Calculated properties

With r2SCAN+rVV10, we obtain for Mo(110), with half a layer of O in threefold hollows (2×1), after adsorbing 10.7 F per nm² (1.12 nm² cell) (remark: a rebuilt layer, which a real surface needn't reach; from a provisional projection) a mean ICOHP of the intact back bonds to Mo, O before the modification (surface Mo bonded to 1 F of the added atoms) of -2.41 eV and a mean ICOHP of the intact back bonds to Mo, O after the modification (surface Mo bonded to 1 F of the added atoms) of -2.30 eV.